DFT results

| Crystal | System | Theory | Remark | Binding energy (positive if bound) relative to a free SH radical (charge 0 before and after) [eV] | Binding energy (positive if bound) relative to a free SH radical (Fermi level at the VBM of Ge) [eV] | Binding energy (positive if bound) relative to a free SH radical (Fermi level at mid-gap of Ge) [eV] | Binding energy (positive if bound) relative to a free SH radical (Fermi level at the CBM of Ge) [eV] |
|---|---|---|---|---|---|---|---|
| Ge dangling bond with three Ge back-bonds in the presence of added SH, near the HfO2/Ge(001) interface | 0.6 Å deep in Ge, interface 2, bottom Ge(001)/HfO2 interface | DFT-HSE06 | one site in one model; the site was built around H, so may be tight; a lower structure may be missing; the passivant also bonds to other atoms; includes a wider rearrangement of the stack; a nearby site is lower; a lower state of another sort isn't counted; its depth differs with its charge; not checked against measurements | 3.09 | 3.05 | 2.72 | 2.39 |